DFT results

Co₂Rh [P3̄m1], (011̄1) facet | r2SCAN+rVV10 | specific surface energy: 2.34 J/m^2
HfNb₂C₃ [P6₃mc], spin-unpolarized | DFT-r2SCAN | ρ_calc: 9.54 g/cc | cohesive energy: 7.82 eV atom⁻¹ | D(EF): 0.129 per eV per atom
Cu₂SiO₃(SeO₃) [C2] | r2SCAN+rVV10 (remark: the magnetic order is undecided) | highest magnetic moment on any atom: 0.68 μ_B | spontaneous magnetization: 0.20 T | energy of the lowest non-ferromagnetic order relative to the ferromagnetic state: 0.0 meV per magnetic atom
YNbO3 [Pma2] | DFT-r2SCAN | net magnetic moment μ: 0.00 μB per atom
LiMgAl₇P₈ [F4̄3m] | r2SCANh | net magnetic moment μ: 0.00 μB per atom
Zn₃TeS₂ [P3₁] | HSE06, on r2SCAN+rVV10's cells | ΔEg (HSE06) at 1% in-plane tensile strain: -115 meV
AuMoN [P-31m] | DFT-r2SCAN | theoretical energy gap: 0.00 eV
SnGeO4 [Pbcn] | r2SCAN+rVV10 | ρ_calc: 6.75 g/cc | energy above the convex hull of competing phases: 69 meV/atom | cohesive energy: 5.01 eV atom⁻¹
Co₃(AsO₄)₂ (cobalt orthoarsenate) [Cmce] | r2SCAN+U | highest magnetic moment on any atom: 2.63 μ_B | spontaneous magnetization: 0.00 T | energy of the lowest non-ferromagnetic order relative to the ferromagnetic state: -5 meV per magnetic atom
Ta2CoZn [P4/nmm], no spin | DFT-r2SCAN | volume per atom: 14.9 A^3/atom
Sr2CaSi2O7 [P-421m] | DFT-HSE06 | theoretical energy gap: 5.78 eV
TiSbCO5 [C2/m] | r2SCAN+U+rVV10 | ρ_calc: 3.88 g/cc | energy above the convex hull of competing phases: 118 meV/atom
Mg₃Be₁₃N₁₁ [P6₃/mmc] | DFT-PBEsol | ρ_calc: 2.91 g/cc | energy above the convex hull of competing phases: 63 meV/atom | D(EF): 0.15 per eV per atom
CaCuO₂ [C2/m] | r2SCAN+U | theoretical energy gap: 2.00 eV [lab value: CaCuO2 (P4/mmm): band gap 1.5 eV]
CrTi₃Se₆S₂ [P3̄m1] | r2SCAN+rVV10 | shear modulus: 26 GPa | elastic modulus: 65 GPa
LuTaRu₄Sn₂ [P4/mmm], (113) facet | DFT-r2SCAN | specific surface energy: 2.19 J/m^2
AuHgAs [Imma] | r2SCAN+rVV10 | ΔHf: 0.03 eV atom⁻¹
TiSiOF₆ [P2₁] | r2SCAN+rVV10 | theoretical energy gap: 3.19 eV
Mn₂Ga₂Al₂Te₇Se [Pm] | r2SCAN+rVV10 | highest magnetic moment on any atom: 4.26 μ_B | spontaneous magnetization: 0.00 T | energy of the lowest non-ferromagnetic order relative to the ferromagnetic state: -73 meV per magnetic atom
SrMnO₂ [Pmmn] | DFT-r2SCAN | ρ_calc: 5.16 g/cc | energy above the convex hull of competing phases: 61 meV/atom | cohesive energy: 5.10 eV atom⁻¹
ZrNb2O7 [Pmmm] | r2SCAN+rVV10 | ρ_calc: 5.27 g/cc | energy above the convex hull of competing phases: 190 meV/atom | cohesive energy: 6.95 eV atom⁻¹
ErCrCoSi₂ [P4/mmm], (106) facet | DFT-r2SCAN | WF: 4.07 eV
Au₇As₃ [Cmc2₁], spin-unpolarized | r2SCAN+rVV10 | theoretical energy gap: 0.00 eV
MoO (molybdenum(II) oxide) [Pm3̄m] | DFT-r2SCAN | incompressibility: 271 GPa
SrFeAsO [Imm2] | DFT-r2SCAN | ΔHf: -1.56 eV atom⁻¹
FeScAlVN4 [Pc] | DFT-r2SCAN | theoretical energy gap: 0.21 eV
Hf₂SiN₄ [Pnma] | DFT-r2SCAN | ΔHf: -1.67 eV atom⁻¹
LuCo [I4₁/amd] | DFT-r2SCAN | ΔHf: -0.14 eV atom⁻¹
FePd₂Be₃ [P4/mmm] | DFT (LDA) | shear modulus: 107 GPa | elastic modulus: 274 GPa
YGe₃N₃ [P6₃22] | DFT-r2SCAN | ΔHf: -0.42 eV atom⁻¹
MnRhBi₃ [Cmmm] | r2SCAN+rVV10 | ΔHf: -0.17 eV atom⁻¹
Mo₅N₄ [R3m] | DFT-r2SCAN | ρ_calc: 9.25 g/cc | energy above the convex hull of competing phases: 26 meV/atom | cohesive energy: 5.72 eV atom⁻¹ | D(EF): 0.40 per eV per atom